First-principles data

PBEsol predicts that Ta self-diffusion along the Σ7 (321)[-111] symmetric tilt grain boundary in bcc Ta (remark: the same calculation in r2SCAN missed its lab check; metastable, as the host can rebuild around the defect; may depend on the cell's width) has an E_m^SIA along [1-45] for Ta of 1.90 eV.